DFT results

r2SCAN+rVV10 gives Cs2RbZrCl6 (space group R-3m) an electron mass (in the ab plane) of 2.8 m_e and an electron mass (along c) of 2.4 m_e.
r2SCAN meta-GGA gives N1 Nb2 O5 Y1 (space group P1) an electron mass (at 2° from the normal to the bc plane) of 3.7 m_e, an electron mass (along b) of 5.4 m_e and an electron mass (at 2° from c) of 47 m_e.
r2SCAN meta-GGA gives Mg2SnO4 (magnesium tin oxide) (space group Pbam) an electron mass (along b) of 0.31 m_e, an electron mass (along c) of 0.31 m_e and an electron mass (along a) of 0.39 m_e.
r2SCAN+rVV10 gives Sr4SnI4 (strontium tin iodide) (space group C2/m) an electron mass (along b) of 0.26 m_e, an electron mass (at 4° from [10−1]) of 0.41 m_e and an electron mass (at 21° from the normal to the ab plane) of 1.1 m_e.
r2SCAN+U predicts that CsU2O6 (cesium uranium oxide) (space group Imma) has an electron mass (along b) of 11 m_e.
r2SCAN+rVV10 gives C10H16O5 (space group P1) an electron mass (at 16° from [11−1]) of 0.84 m_e, an electron mass (at 6° from [011]) of 1.1 m_e and an electron mass (at 21° from [1−10]) of 3.6 m_e.
r2SCAN+rVV10 predicts that P1 S3 Te1 Y1 (space group P-1) has an electron mass (at 3° from [110]) of 0.54 m_e, an electron mass (at 7° from [1−1−1]) of 0.75 m_e and an electron mass (at 12° from [1−11]) of 1.9 m_e.
r2SCAN meta-GGA predicts that BaEr2ZnO5 (barium erbium zinc oxide) (space group Pnma) has an electron mass (along b) of 0.67 m_e, an electron mass (along c) of 0.89 m_e and an electron mass (along a) of 1.4 m_e.
r2SCAN+U gives Ca1 Ni2 O5 (space group Pmmn) an electron mass (along a) of 0.54 m_e, an electron mass (along b) of 2.9 m_e and an electron mass (along c) of 4.3 m_e.
r2SCAN meta-GGA predicts that BaZnF6 (barium zinc fluoride) (space group R-3m) has an electron mass (in the ab plane) of 7.7 m_e.
r2SCAN+U gives SrCaMn2O6 (strontium calcium manganese oxide) (space group I-42m) an electron mass (in the ab plane) of 0.39 m_e and an electron mass (along c) of 0.73 m_e.
r2SCAN meta-GGA gives LiSc2TaO6 (lithium scandium tantalum oxide) (space group R3) an electron mass (in the ab plane) of 4.6 m_e and an electron mass (along c) of 3.8 m_e.
r2SCAN meta-GGA gives SrCa2SbN (space group P4/mmm) an electron mass (in the ab plane) of 0.36 m_e and an electron mass (along c) of 0.17 m_e.
r2SCAN meta-GGA gives AgMg2F5 (silver magnesium fluoride) (space group Cmcm) an electron mass (along a) of 0.53 m_e, an electron mass (along c) of 0.60 m_e and an electron mass (along b) of 0.64 m_e.
r2SCAN+rVV10 gives Tl2PbHfS4 (thallium lead hafnium sulfide) (space group C2/c) an electron mass (at 23° from [10−1]) of 0.24 m_e, an electron mass (along b) of 0.34 m_e and an electron mass (at 22° from [101]) of 0.43 m_e.
r2SCAN+rVV10 gives Pb2InPuBr8 (space group P2/m) an electron mass (along [101]) of 5.1 m_e and an electron mass (at 3° from [10−1]) of 45 m_e.
r2SCAN+U+rVV10 gives Cs3NaCr2Br9 (cesium sodium chromium bromide) (space group P-3m1) an electron mass (in the ab plane) of 0.45 m_e and an electron mass (along c) of 0.63 m_e.
r2SCAN+U gives CeFe(PO4)2 (space group P-3) an electron mass (in the ab plane) of 8.4 m_e.
r2SCAN+rVV10 gives Br4 C4 S1 (space group Pc) an electron mass (at 2° from the normal to the bc plane) of 0.54 m_e, an electron mass (at 2° from c) of 1.5 m_e and an electron mass (along b) of 6.2 m_e.
r2SCAN+rVV10 gives NaSrTaS4 (space group P21/m) an electron mass (along b) of 0.66 m_e, an electron mass (at 15° from c) of 0.94 m_e and an electron mass (at 15° from the normal to the bc plane) of 3.9 m_e.
r2SCAN+rVV10 gives C12H12Cu2N2O10 (space group P-1) an electron mass (at 3° from c) of 46 m_e.
r2SCAN+rVV10 predicts that Rb5Te3 (rubidium telluride) (space group I4/m) has an electron mass (along c) of 0.11 m_e.
r2SCAN+rVV10 gives Li2TcI6 (lithium technetium iodide) (space group R-3) an electron mass (in the ab plane) of 3.3 m_e and an electron mass (along c) of 2.8 m_e.
r2SCAN meta-GGA gives AgMnO4 (silver manganese oxide) (space group P2_1/c) an electron mass (along a) of 1.7 m_e, an electron mass (along b) of 2.8 m_e and an electron mass (normal to the ab plane) of 11 m_e.
r2SCAN meta-GGA predicts that RDP (RbH2PO4) (space group I-42d) has an electron mass (in the ab plane) of 0.49 m_e and an electron mass (along c) of 0.54 m_e.
r2SCAN+rVV10 predicts that C6H8Cl2N4O8 (space group P2_1/c) has an electron mass (at 3° from a) of 5.5 m_e and an electron mass (at 3° from the normal to the ab plane) of 46 m_e.
r2SCAN meta-GGA gives NaAg4F7 (space group P1) an electron mass (at 13° from [011]) of 7.2 m_e and an electron mass (at 14° from [1−11]) of 16 m_e.
r2SCAN meta-GGA predicts that Cl1 Fr1 O4 (space group P4_2/nmc) has an electron mass (in the ab plane) of 0.51 m_e and an electron mass (along c) of 0.53 m_e.
r2SCAN+U gives O8 Si2 Sr3 V1 (space group P-3m1) an electron mass (in the ab plane) of 0.44 m_e and an electron mass (along c) of 0.51 m_e.
r2SCAN+U predicts that NaTl2WF6 (sodium thallium tungsten fluoride) (space group C2/m) has an electron mass (normal to the bc plane) of 0.41 m_e, an electron mass (along b) of 0.52 m_e and an electron mass (along c) of 0.52 m_e.
r2SCAN meta-GGA gives Fr2 Np3 O14 Te2 (space group P-1) an electron mass (at 7° from [1−1−1]) of 6.8 m_e and an electron mass (at 23° from the normal to the bc plane) of 18 m_e.
r2SCAN+rVV10 predicts that Rb2BaCdAs2 (rubidium barium cadmium arsenide) (space group Pmc2_1) has an electron mass (along a) of 0.11 m_e, an electron mass (along c) of 0.18 m_e and an electron mass (along b) of 0.21 m_e.